Task: estimate the N12 result for ordered MgS0.25Se0.5Te0.25 (No. 42).
Answer: median optical transition energy E_med 5.933 eV

Task: estimate the PBEsol result for HgBaKSb (No. 216).
Answer: median optical transition energy E_med 1.775 eV

Task: estimate the BEEF-vdW result for Sr2SnO4 (strontium orthostannate) (No. 138) (uniaxial strain ε = +1% along [001]).
Answer: median optical transition energy E_med 8.116 eV, E(ε) − E(0) 0.607 meV atom⁻¹ and uniaxial stress (tension positive) 1.296 GPa

Q: What does r2SCANh give for IrAsTe (No. 29) (uniaxial strain ε = -2.25% along [010])?
A: The median optical transition energy E_med is 4.451 eV.

Q: What does MS-B86bl give for CSe2 (carbon diselenide) (No. 64)?
A: The median optical transition energy E_med is 3.535 eV.

Q: What does PBEsol+D3 give for Ga2SiSe (No. 122) (applied [100]–[001] shear of +4.5%)?
A: The median optical transition energy E_med is 3.366 eV, the E(ε) − E(0) is 6.267 meV atom⁻¹ and the shear component of the stress tensor is 1.950 GPa.

Task: estimate the PBEsol result for LuPO4 (I41/amd) (on the lattice of LuSbO4).
Answer: median optical transition energy E_med 9.273 eV

Task: estimate the PBEsol result for Ba2BiTaO6 (C2/m) (-0.75% uniaxial strain along [001]).
Answer: median optical transition energy E_med 6.339 eV, E(ε) − E(0) 0.499 meV atom⁻¹ and uniaxial stress (tension positive) -1.242 GPa

Q: What does r2SCAN give for Ga2MgTe4 (No. 5)?
A: The median optical transition energy E_med is 4.557 eV and the energy relative to the ordered I-42m structure is -20.45 meV atom⁻¹.

Task: estimate the r2SCAN+D3(BJ) result for HBr3 (No. 11).
Answer: median optical transition energy E_med 7.516 eV

Q: What does rev-vdW-DF2 give for BiF3 (bismuth trifluoride) (No. 63)?
A: The median optical transition energy E_med is 7.738 eV.

Task: estimate the TASK result for SrO2 (strontium peroxide) (No. 62) (biaxial ε∥ = +1.6%, (001) plane).
Answer: median optical transition energy E_med 11.81 eV